The reaction Co(CH3)2* → Co vacancy + Co(CH3)2(g) at a top Co atom (originally bonded to 5 Cl) on CoCl2(10-14) facet (1.49 nm² cell) was studied in rev-vdW-DF2//r²SCAN+rVV10 (remark: not checked against measurements; its electronic state is in doubt), where its desorption energy of the volatile etch product equals 2.74 eV. The reaction Al(SCH3)* + 2 F* → AlF2(SCH3)(g) at the added Al atom (originally bonded to 5 F) on α-AlF3(01-12) carrying one AlF3 adspecies (1.92 nm² cell) was studied in HSE06-D3(BJ)//r²SCAN+rVV10 (remark: not checked against measurements), where its desorption energy of the volatile etch product equals 3.38 eV. The reaction Zn* + 2 F* → ZnF2(g) at the added Zn atom (originally bonded to 5 F) on ZnF2(110) with one added ZnF2 unit (1.65 nm² cell) was studied in rev-vdW-DF2//r²SCAN+rVV10 (remark: not checked against measurements), where its desorption energy of the volatile etch product equals 1.79 eV. Within RPBE//r²SCAN+rVV10, the reaction Cu(en)* + 2 Cl* → Cu vacancy + CuCl2(en)(g) (en = ethylenediamine) at a top Cu atom (originally bonded to 4 Cl) on CuCl2(001) facet (1.67 nm² cell) (remark: not checked against measurements; a lower magnetic state may exist; its electronic state is in doubt) is found to have a desorption energy of the volatile etch product of 0.39 eV.